Computed values

SnBiSbTe4 [R3m], neutral Sn on the Bi site (Sn_Bi), pure-element reservoirs, 28-atom supercell by r2SCAN+rVV10 (remark: doubtful: it includes the strain energy of another functional's geometry) -> formation enthalpy 0.12 eV
InGa2Al2As5 [Cm], neutral As vacancy (next to 4 Ga), 30-atom cell by DFT (PBEsol) -> mean radial displacement of the defect's first coordination shell (positive outward) -0.211 Å, maximum change in position of a host atom 0.575 Å
ordered Sn0.375Si0.625 [P-43m] by DFT (PBEsol) -> cell volume per atom 25.0 Å³ per atom
ordered HgS0.8Te0.2 [I-4m2], P atom occupying a Te lattice site (P_Te), 1 in every 5 substituted by HSE03 -> highest spin moment of any atom 0.172 Bohr magnetons
ordered Mg0.5Zn0.5Sn0.5Ge0.5O3 [R3], Cd atom occupying a Mg lattice site (Cd_Mg), 1 in every 4 substituted by HSE06@PBE -> calculated width of the largest electronic gap close to E_F 3.804 eV, calculated gap between the highest occupied and lowest unoccupied levels 3.804 eV
Ca2NiH4 [Cmmm], Li substituting for Ca, 1 in 8 by DFT (PBEsol) -> average DOS within approximately ±0.4 eV of the Fermi level 0.279 states/eV per atom
ordered InAl0.5Ga0.5O3 [R3] by DFT (PBEsol) -> lattice parameter a 5.209 Å, unit-cell edge length c 13.59 Å, ρ 6.587 g cm⁻³, avg. NN distance r_NN 1.958 Å, avg. distance from In to its 6 NNs 2.189 Å
In2Ga3AlN6 [P3m1] by r2SCAN+rVV10 -> calculated width of the largest electronic gap close to E_F 0.795 eV, calculated gap between the highest occupied and lowest unoccupied levels 0.795 eV
ordered SnS0.5Se0.5 [R-3m], (11-20) face, 4.1-Å-thick slab by DFT (PBEsol) -> E_surf 0.21 J m-2
Li2SnN2 [P-3m1], (11-20) face, 8.1-Å-thick slab by DFT (r2SCAN) -> E_surf 1.61 J m-2
Pb4CdSTe4 [R3m] by hybrid DFT (HSE06) -> calculated electronic band gap 1.03 eV
Si2CN4 [Aea2], (100) face, 8.3-Å-thick slab by MACE-MPA-0 (machine-learned potential) -> E_surf 1.24 J m-2
Co2Cu2Al [Imm2] by DFT (r2SCAN) -> calculated electronic band gap 0.00 eV
fluorite-type AuGa2, (111) face, 3.5-Å-thick slab by DFT (PBEsol) -> avg. NN distance r_NN 2.552 Å, separation of the film's two opposite outermost atomic planes 1.167 Å, shortest nearest-neighbor distance 2.552 Å
WSiC2 [P6_3mc] by PW91 -> average DOS within approximately ±0.2 eV of the Fermi level 0.458 states/eV per atom
K2PdC2 [P-3m1], neutral C vacancy (V_C), pure-element reservoirs, 30-atom supercell by vdW-DF-cx (remark: doubtful: it includes the strain energy of another functional's geometry) -> formation enthalpy 3.09 eV